Simulation summary

## KFeTe2 (C2/c), -1.5% biaxial strain in the (010) plane
DFT (PBEsol) results
maximum atom-resolved spin moment: 2.808 μB